When orthorhombic K$_4$Mg$_2$SnSi (potassium magnesium tin silicide) [Amm2] is calculated with DFT-r2SCAN, the transverse speed of sound in a polycrystal is 2.141 km/s and the elastic Debye temperature is 212.8 K. When hexagonal V-Cu compound VCu$_3$ [P6$_3$/mmc] is calculated with DFT-r2SCAN (remark: not the ground state), the transverse speed of sound in a polycrystal is 2.478 km/s and the elastic Debye temperature is 357.7 K. We ran DFT-PBEsol on TiCoIrAl [P4222] (on the lattice of TiCoNiAl) and found that its transverse speed of sound in a polycrystal is 2.836 km/s and its elastic Debye temperature is 412.4 K. We ran DFT-PBEsol on Pb2MgSTeSe [Cm] and found that its transverse speed of sound in a polycrystal is 1.802 km/s and its elastic Debye temperature is 200.6 K. We ran DFT-PBEsol on Rb2NaFeBr6 [Fm-3m] (remark: not the ground state) and found that its transverse speed of sound in a polycrystal is 1.484 km/s and its elastic Debye temperature is 157.6 K. We ran DFT-PBEsol on monoclinic Sr$_2$LuNbO$_6$ (strontium lutetium niobium oxide) [C2/m] and found that its transverse speed of sound in a polycrystal is 3.326 km/s and its elastic Debye temperature is 462.4 K. We ran r2SCAN+D3(BJ) on cubic hafnium diselenide [Pa$\bar{3}$] and found that its transverse speed of sound in a polycrystal is 2.238 km/s and its elastic Debye temperature is 261.2 K. When Co4AgNi [P-6m2] is calculated with DFT-r2SCAN, the transverse speed of sound in a polycrystal is 2.850 km/s and the elastic Debye temperature is 416.7 K. When HfZr3Mo2Si4 [Imma] is calculated with PET-OMat-S (machine-learned potential), the transverse speed of sound in a polycrystal is 3.833 km/s and the elastic Debye temperature is 490.6 K. We ran DFT-PBEsol on tetragonal GaCo$_2$Ir$_2$Mn$_2$Si [P$\bar{4}$m2] and found that its transverse speed of sound in a polycrystal is 2.706 km/s and its elastic Debye temperature is 391.6 K. When tetragonal Co-Ni-In compound CoNi$_5$In$_2$ [I4/mmm] is calculated with DFT-r2SCAN, the transverse speed of sound in a polycrystal is 2.189 km/s and the elastic Debye temperature is 313.8 K. We ran MACE-MPA-0 (machine-learned potential) on trigonal TaTi$_2$O$_6$ (tantalum titanium oxide) [P$\bar{3}$1c] and found that its transverse speed of sound in a polycrystal is 3.810 km/s and its elastic Debye temperature is 568.9 K. We ran DFT-r2SCAN on orthorhombic Ti-V-W compound TiV$_2$W [Immm] and found that its transverse speed of sound in a polycrystal is 2.691 km/s and its elastic Debye temperature is 366.3 K. When tetragonal Ti-Sn compound Ti$_7$Sn [I4/mmm] is calculated with DFT-PBEsol, the transverse speed of sound in a polycrystal is 2.140 km/s and the elastic Debye temperature is 279.7 K. We ran DFT-PBEsol on triclinic NaCuI$_6$ (sodium copper iodide) [P$\bar{1}$] and found that its transverse speed of sound in a polycrystal is 1.006 km/s and its elastic Debye temperature is 98.35 K. When tetragonal Co-Al compound Co$_3$Al$_4$ [I4/mmm] is calculated with DFT-r2SCAN, the transverse speed of sound in a polycrystal is 4.211 km/s and the elastic Debye temperature is 597.8 K. When monoclinic CaSbO$_3$ [C2/m] (with the lattice vectors of SrSbO$_3$) is calculated with DFT-PBEsol, the transverse speed of sound in a polycrystal is 3.102 km/s and the elastic Debye temperature is 425.8 K. When Sr2AuSn [Amm2] (on the lattice of Sr2AuAl) is calculated with DFT-r2SCAN, the transverse speed of sound in a polycrystal is 1.408 km/s and the elastic Debye temperature is 149.1 K. We ran N12 on Ba2SrCaTe4 [P2/m] and found that its transverse speed of sound in a polycrystal is 1.941 km/s and its elastic Debye temperature is 190.7 K. We ran SevenNet-0 (machine-learned potential) on trigonal Li$_2$TeF$_6$ [P$\bar{3}$1c] and found that its transverse speed of sound in a polycrystal is 1.827 km/s and its elastic Debye temperature is 261.7 K. When La3Mn2N3P2 [I4/mmm] is calculated with DFT-PBEsol, the transverse speed of sound in a polycrystal is 3.444 km/s and the elastic Debye temperature is 461.0 K. When tetragonal Al$_2$PtCo$_2$IrMn$_2$ [P$\bar{4}$m2] is calculated with DFT-r2SCAN, the transverse speed of sound in a polycrystal is 2.982 km/s and the elastic Debye temperature is 421.5 K. We ran MACE-MPA-0 (machine-learned potential) on monoclinic NiSi$_2$P$_3$ [Cc] and found that its transverse speed of sound in a polycrystal is 3.333 km/s and its elastic Debye temperature is 431.2 K. We ran DFT-r2SCAN on monoclinic CaPtP$_6$ (calcium platinum phosphide) [C2/m] and found that its transverse speed of sound in a polycrystal is 2.584 km/s and its elastic Debye temperature is 311.2 K.